Calculated properties

1. interstitial-type H defect near the boundary of non-crystalline La2O3 on non-crystalline SiO2, d = 1.6 Å from interface 1 into a-La2O3, first shell: 1 La / 1 O (charge +1), 3 La (charge -1): HISS (remark: one site in one model; one charge is only metastable; the H stays a proton, with its electrons on the stack's own atoms; its depth differs with its charge; the same calculation in HSE06 missed its lab check) defect level (+1/0) above E_V of a-La2O3 5.48 eV
2. an O vacancy near the interface of amorphous La2O3 on amorphous HfO2, 2.2 Å into the amorphous HfO2 from interface 2, at a site bonded to 4 Hf: HSE (remark: one site in one model; a metastable level; this method missed its lab check) defect level (+1/0) above E_V of a-La2O3 3.22 eV, trap level (+1/0) below E_C of a-La2O3 1.50 eV, defect level (+1/0) above E_V of a-HfO2 3.97 eV, trap level (+1/0) below E_C of a-HfO2 1.59 eV